Simulation summary

* Sc3S2 (R-3m), +4.5% shear strain between [11-20] and [0001]: r2SCAN (remark: without LO-TO splitting) highest phonon wavenumber at q = 0 (without LO–TO splitting) 351 cm^-1
* ThOHCl (R-3m): r2SCAN+D4 hole effective mass (harmonic mean over directions) 0.973 m_0
* Al2NiCo2 (R3m): AM05 mean density of states in a window of roughly ±0.2 eV centred on E_F 1.048 states/eV per atom, spin polarization near the Fermi level -60.24 %, largest local magnetic moment (spin contribution) 1.050 μ_B
* CaAgYZn (P4mm): PBEsol (remark: doubtful) mean density of states in a window of roughly ±0.2 eV centred on E_F 0.600 states/eV per atom
* Si2N2O (Cmc21), +4.5% (001) biaxial strain: HSE06 calculated band gap E_g 5.91 eV
* Zn2LaP2 (I4/mmm): PBEsol E_form -0.69 eV atom⁻¹
* ZnNiPdCa2 (Imm2), +1.5% (001) biaxial strain: PET-OMat-S (machine-learned potential) atomic volume 20.9 A^3/atom
* AlB2N3 (P63mc): r2SCAN calculated minimum vertical band gap 5.782 eV
* TlIrZrMg (F-43m): PET-MAD-S 1.6 (machine-learned potential) bulk modulus 117 GPa
* Al2Zr (P6/mmm), [1-100] axis strained uniaxially by -3%: r2SCAN calculated band gap E_g 0.00 eV; vs observed: unstrained Al2Zr (P63/mmc): band gap 0 eV (a metal, no gap)
* CaTiV2O8 (I-4m2), on the lattice of CaZrV2O8: HSE06 calculated band gap E_g 2.94 eV
* Sn2LaKO6 (Imm2): BEEF-vdW hole effective mass (harmonic mean over directions) 1.886 m_0